First-principles data

When Al2MoTi5 (space group I4/mmm) is calculated with r²SCAN, the distance between the nearest titanium and molybdenum atoms is 2.74 Å, the dNN(Ti–Ti) is 2.74 Å and the distance between the nearest titanium and aluminum atoms is 2.80 Å.

We ran r²SCAN on NbCr3Ag2S8 (space group C2) and found that its distance between the nearest niobium and sulfur atoms is 2.37 Å, its distance between the nearest chromium and sulfur atoms is 2.40 Å and its distance between the nearest silver and sulfur atoms is 2.44 Å.

When TlNbO8P2 (space group P21/c) is calculated with r²SCAN, the distance between the nearest phosphorus and oxygen atoms is 1.48 Å, the distance between the nearest niobium and oxygen atoms is 1.74 Å and the distance between the nearest thallium and oxygen atoms is 2.57 Å.

When Sr3Au4P2 (space group C2/m) is calculated with r²SCAN, the distance between the nearest gold and phosphorus atoms is 2.48 Å, the distance between the nearest strontium and gold atoms is 3.23 Å and the distance between the nearest strontium and phosphorus atoms is 3.24 Å.

When Mn2Pb2O5 (space group Pnma) is calculated with r2SCAN+U, the distance between the nearest manganese and oxygen atoms is 1.85 Å and the distance between the nearest lead and oxygen atoms is 2.30 Å.

We ran r²SCAN on antiperovskite PdFe3N and found that its distance between the nearest iron and nitrogen atoms is 1.92 Å and its distance between the nearest iron and palladium atoms is 2.72 Å.

When Cu6La3Ba3O14 (space group Fmm2) is calculated with r²SCAN, the distance between the nearest copper and oxygen atoms is 1.84 Å, the distance between the nearest lanthanum and oxygen atoms is 2.47 Å and the distance between the nearest barium and oxygen atoms is 2.76 Å.

When Ga3CoHo8 (space group P63mc) is calculated with r²SCAN, the distance between the nearest holmium and cobalt atoms is 2.65 Å and the distance between the nearest holmium and gallium atoms is 2.91 Å.

We ran r²SCAN on Cd2PdSr (space group Cmcm) and found that its distance between the nearest palladium and cadmium atoms is 2.83 Å and its distance between the nearest strontium and palladium atoms is 3.03 Å.

When In3RhBa3 (space group C2/m) is calculated with r²SCAN, the distance between the nearest rhodium and indium atoms is 2.75 Å, the dNN(In–In) is 3.15 Å, the distance between the nearest barium and rhodium atoms is 3.30 Å and the distance between the nearest barium and indium atoms is 3.52 Å.

We ran r²SCAN on Zn10Ag2Sr (space group Fmmm) and found that its dNN(Zn–Zn) is 2.57 Å, its dNN(Ag–Ag) is 2.64 Å and its distance between the nearest strontium and zinc atoms is 3.25 Å.

We ran r2SCAN+rVV10 on BaCuSe2 (space group P4/nmm) and found that its distance between the nearest copper and selenium atoms is 2.39 Å and its distance between the nearest barium and selenium atoms is 3.24 Å.

When Al2CuPt2FeTi2 (space group P-4m2) is calculated with r²SCAN, the distance between the nearest titanium and iron atoms is 2.62 Å, the distance between the nearest titanium and platinum atoms is 2.62 Å, the distance between the nearest copper and aluminum atoms is 2.64 Å, the distance between the nearest iron and aluminum atoms is 2.64 Å and the distance between the nearest platinum and aluminum atoms is 2.64 Å.

We ran r²SCAN on Sr2CoZnN (space group P4/mmm) and found that its distance between the nearest cobalt and nitrogen atoms is 1.79 Å, its distance between the nearest strontium and nitrogen atoms is 2.72 Å and its distance between the nearest strontium and zinc atoms is 3.26 Å.

We ran r²SCAN on CrV3Nb2 (space group R-3m) and found that its distance between the nearest vanadium and chromium atoms is 2.48 Å and its distance between the nearest niobium and vanadium atoms is 2.90 Å.

When TaRuRhO6 (space group P42nm) is calculated with r²SCAN, the distance between the nearest ruthenium and oxygen atoms is 1.96 Å, the distance between the nearest tantalum and oxygen atoms is 1.96 Å and the distance between the nearest rhodium and oxygen atoms is 1.99 Å.

When KPmSe2 (space group R-3m) is calculated with r2SCAN+rVV10, the distance between the nearest promethium and selenium atoms is 2.95 Å and the distance between the nearest potassium and selenium atoms is 3.29 Å.

We ran r²SCAN on Zn3AgRh2 (space group Cmmm) and found that its distance between the nearest rhodium and zinc atoms is 2.56 Å and its distance between the nearest silver and zinc atoms is 2.62 Å.

When HfBaGeO5 (space group C2/c) is calculated with r²SCAN, the distance between the nearest germanium and oxygen atoms is 1.77 Å, the distance between the nearest hafnium and oxygen atoms is 2.00 Å and the distance between the nearest barium and oxygen atoms is 2.55 Å.

When Ba5Gd8Zn4O21 (space group I4/m) is calculated with r²SCAN, the distance between the nearest zinc and oxygen atoms is 1.98 Å, the distance between the nearest gadolinium and oxygen atoms is 2.32 Å and the distance between the nearest barium and oxygen atoms is 2.66 Å.

We ran r2SCAN+U+rVV10 on Ca3Fe2O5Br2 (space group I4/mmm) and found that its distance between the nearest iron and oxygen atoms is 1.88 Å, its distance between the nearest calcium and oxygen atoms is 2.39 Å and its distance between the nearest iron and bromine atoms is 3.03 Å.

When Rh6CaGe3Sb (space group P-6m2) is calculated with r²SCAN, the distance between the nearest rhodium and germanium atoms is 2.47 Å, the distance between the nearest rhodium and antimony atoms is 2.59 Å and the distance between the nearest calcium and rhodium atoms is 3.10 Å.

We ran r2SCAN+rVV10 on C18H20MnN4O8 (space group P-1) and found that its distance between the nearest hydrogen and oxygen atoms is 0.98 Å, its distance between the nearest hydrogen and carbon atoms is 1.08 Å, its distance between the nearest carbon and oxygen atoms is 1.20 Å, its distance between the nearest nitrogen and carbon atoms is 1.20 Å, its dNN(C–C) is 1.38 Å and its distance between the nearest manganese and oxygen atoms is 2.13 Å.

We ran r²SCAN on In8Sr (space group I4/mmm) and found that its dNN(In–In) is 3.13 Å and its distance between the nearest strontium and indium atoms is 3.47 Å.

When HgRbGeSe3 (space group C2/m) is calculated with r2SCAN+rVV10, the distance between the nearest germanium and selenium atoms is 2.29 Å, the distance between the nearest mercury and selenium atoms is 2.47 Å and the distance between the nearest rubidium and selenium atoms is 3.38 Å.

When Ba2PbSbAs (space group P21/m) is calculated with r2SCAN+rVV10, the distance between the nearest lead and arsenic atoms is 2.84 Å, the distance between the nearest lead and antimony atoms is 2.98 Å and the distance between the nearest barium and arsenic atoms is 3.12 Å.

When InZnAg4 (space group P4/mmm) is calculated with r²SCAN, the distance between the nearest silver and zinc atoms is 2.72 Å, the dNN(Ag–Ag) is 2.86 Å and the distance between the nearest silver and indium atoms is 2.95 Å.

When Pd2Pt2Cu3 (space group C2/m) is calculated with r²SCAN, the distance between the nearest platinum and copper atoms is 2.56 Å and the distance between the nearest palladium and copper atoms is 2.63 Å.

We ran r²SCAN on FePd4Au3 (space group P4/mmm) and found that its distance between the nearest iron and palladium atoms is 2.72 Å and its distance between the nearest palladium and gold atoms is 2.72 Å.

We ran r²SCAN on Ga3CuCa2 (space group Pmm2) and found that its distance between the nearest copper and gallium atoms is 2.48 Å, its dNN(Ga–Ga) is 2.55 Å, its distance between the nearest calcium and gallium atoms is 3.10 Å and its distance between the nearest calcium and copper atoms is 3.13 Å.

We ran r²SCAN on BiAlCo2Nb2 (space group I-42d) and found that its distance between the nearest niobium and cobalt atoms is 2.44 Å, its distance between the nearest cobalt and aluminum atoms is 2.50 Å and its distance between the nearest cobalt and bismuth atoms is 2.61 Å.

When FePdAs (space group P21/m) is calculated with r²SCAN, the distance between the nearest iron and arsenic atoms is 2.46 Å and the distance between the nearest palladium and arsenic atoms is 2.54 Å.